We ran r2SCAN+rVV10 on IrS4 (P21/m) and found that its heat of formation is -0.3 eV/atom. When Ba3ZnO4 (Pnma) is calculated with r²SCAN, the heat of formation is -2.5 eV/atom. When Na7Sr8Mn8TlH48 (Imm2) is calculated with r²SCAN, the heat of formation is -0.3 eV/atom. We ran r²SCAN on Sr11Lu24MgO48 (Imm2) and found that its heat of formation is -3.6 eV/atom. We ran r2SCAN+rVV10 on AuSn2 (Pbca) and found that its heat of formation is -0.1 eV/atom. In experiments on AuSn2 (Pbca), the formation enthalpy is -10.14 kcal/mol (298.15 K). When CaNiIn2 (Cmcm) is calculated with r²SCAN, the heat of formation is -0.4 eV/atom. We ran r²SCAN on K2Ni12As7 (P-6) and found that its heat of formation is -0.3 eV/atom. We ran GGA-PBEsol on La6As5Se (C2/m) and found that its heat of formation is -1.7 eV/atom. We ran r2SCAN+rVV10 on La5InSe4 (I4/m) and found that its heat of formation is -1.9 eV/atom. When CeZnGeO (P4/nmm) is calculated with r²SCAN, the heat of formation is -1.8 eV/atom. We ran r²SCAN on Sc2AsTe (R-3m) and found that its heat of formation is -1.5 eV/atom. We ran r²SCAN on Dy2Co2Ga (Immm) and found that its heat of formation is -0.4 eV/atom. We ran r2SCAN+rVV10 on BaPt (R-3m) and found that its heat of formation is -0.7 eV/atom. We ran r²SCAN on NaAg7Cr8Zr8S32 (Fmm2) and found that its heat of formation is -1.2 eV/atom. We ran r2SCAN+rVV10 on EuNi4As2 (P42/mnm) and found that its heat of formation is -0.6 eV/atom. We ran r2SCAN+rVV10 on Cd4BeSe5 (I-4) and found that its heat of formation is -0.8 eV/atom. We ran r2SCAN+rVV10 on ordered Rb0.5K0.5Ag (Cmcm) and found that its heat of formation is 0.1 eV/atom. We ran GGA-PBEsol on Zr6Rh7Ga16 (Fm-3m) and found that its heat of formation is -0.7 eV/atom. We ran r²SCAN on TiNbC2 (R-3m) and found that its heat of formation is -0.8 eV/atom. We ran HSE on Ba7CrNb4V4O24 (C2) and found that its heat of formation is -2.9 eV/atom. When LiHf3As4 (Pm-3m) is calculated with r²SCAN, the heat of formation is -1.0 eV/atom. When Mn3Co20B6 (Fm-3m) is calculated with r²SCAN, the heat of formation is -0.1 eV/atom. We ran GGA-PBEsol on URu2Zn (P4/mmm) and found that its heat of formation is -0.3 eV/atom. When Ba18Sr35MgO54 (P1) is calculated with r²SCAN, the heat of formation is -2.9 eV/atom. When Ti2PtAl (I4/mmm) is calculated with r²SCAN, the heat of formation is -0.7 eV/atom. When Cs2SrBr4 (I4/mmm) is calculated with r²SCAN, the heat of formation is -2.2 eV/atom. We ran r²SCAN on Sr4Ta2O9 (P-3c1) and found that its heat of formation is -3.2 eV/atom. When AlAsO3 (Pnma) is calculated with HSE06+D3, the heat of formation is -2.0 eV/atom. We ran r²SCAN on Dy3Se4 (I-43d) and found that its heat of formation is -2.0 eV/atom. We ran rev-vdW-DF2 on ScSbSe3 (R3m) and found that its heat of formation is -1.0 eV/atom. We ran r2SCAN+rVV10 on InSbTe2 (R-3m) and found that its heat of formation is -0.2 eV/atom. When Zr3Pt3Sb4 (I-43d) is calculated with HSEsol, the heat of formation is -1.0 eV/atom.